HSE06 gives ScHOSe (P21/m) (remark: doubtful: it includes the strain energy of another functional's geometry) a formation energy of -1.99 eV/atom.